Compound & Symmetry & Case & Method & Remark & Shortest W nearest-neighbour distance [Å] & Distance from W to its farthest first-shell neighbor [Å] \\
\hline
ordered Mo0.75W0.25O3 & P1 & (001) in-plane biaxial strain of +3%, no out-of-plane cell relaxation & r2SCAN & doubtful: two programs disagree under PBEsol & 1.756 & 2.204 \\